First-principles data

[SCAN] KO₃I (P2₁/m, No. 11), (010)-oriented surface, 9.6 Å thick (remark: doubtful: it includes the strain energy of another functional's geometry): surface energy σ = 0.24 J m-2